## Ni2AuZn [I4/mmm], -2.25% biaxial strain in the (001) plane
DFT-r2SCAN results
remark: doubtful: the average over energy may be far from the value at the Fermi level itself, and can even change the other way
density of states within about 0.2 eV of the Fermi level: 0.832 states/eV per atom

## rutile vanadium dioxide
DFT-r2SCAN results
density of states within about 0.2 eV of the Fermi level: 0.458 states/eV per atom
spin polarisation near the Fermi level: 100 %
largest spin moment on one atom: 1.118 μB